compound	space group	system	method	remark	result
reaction NiHBr(g) → NiBr(g) + H(g)	-	-	r2SCAN-D4//ωB97X-D3(BJ)	not checked against measurements	BDE at 0 K 2.65 eV
monolayer GeS (SnS type)	-	zigzag lattice constant changed by -2%, armchair unchanged, internal coordinates relaxed from a polar input structure	PBEsol with spin-orbit coupling	not checked against measurements	valence band maximum relative to the vacuum above (at 0.80 of the way from Γ to X) -4.421 eV; E_CBM at wave vector 0.80 × ΓY w.r.t. the vacuum above the top surface -3.453 eV
4H-SiC	P63mc	interstitial C, 4H polytype, charge -2, on the C site with 4 Si at 1.89 Å, atom: Si with 4 C at 1.70 to 1.89 Å, 1.7 Å from the defect	r2SCAN	-	ground-state Bader charge of Si 2.74 e; change in Si Bader charge relative to the perfect crystal 0.01 e
amorphous Al2O3 on amorphous InGaZnO4	-	added C atom (bonded to 1 H at 1.09 Å and 3 O at 1.39 to 1.42 Å; 0.6 Å into the amorphous InGaZnO4 from the interface) at C on O's site with added H (charge +3; 0.3 Å into the amorphous InGaZnO4 from the interface) in a stack	PBEsol ΔSCF on HSE06 geometries	atoms' shifts narrowly missed their lab check; one small model of the interface; includes a wider rearrangement of the stack; atoms move off their sites; a lower structure may be missing	C 1s core-level binding energy referenced to the a-InGaZnO4 VBM (calibrated against one experimental line) 287.71 eV